Au2InGa2 [P63/mmc]
functional: PBEsol+D3(BJ)
density of states N(E) averaged over approximately EF ± 0.4 eV: 0.328 states/eV per atom

ordered Zr0.5Ti0.5Se2 [P2/m], titanium-site magnesium, site fraction 1/4
functional: PBEsol
density of states N(E) averaged over approximately EF ± 0.4 eV: 0.314 states/eV per atom

ZrTe3 [P21/m], I substituting for Te (site 1 of 3), 1 in 24
functional: rev-vdW-DF2
density of states N(E) averaged over approximately EF ± 0.4 eV: 0.302 states/eV per atom

Ti16Cu2Ag9 [C2/m], close pair
functional: r2SCAN+D3(BJ)+SOC
density of states N(E) averaged over approximately EF ± 0.4 eV: 0.760 states/eV per atom
pair interaction energy E_int (negative values indicate attraction): 0.030 eV

Sc2SiTe [R-3m]
functional: r2SCAN+D3(BJ)
density of states N(E) averaged over approximately EF ± 0.4 eV: 0.192 states/eV per atom

NbVNi [Amm2]
functional: r2SCAN+SOC
density of states N(E) averaged over approximately EF ± 0.4 eV: 1.074 states/eV per atom

LaInAl [Pnma]
functional: PBEsol
density of states N(E) averaged over approximately EF ± 0.4 eV: 0.687 states/eV per atom

Sr2IrZn7 [P-4m2], neutral vacant strontium site, 30-atom host supercell
functional: vdW-DF
density of states N(E) averaged over approximately EF ± 0.4 eV: 0.483 states/eV per atom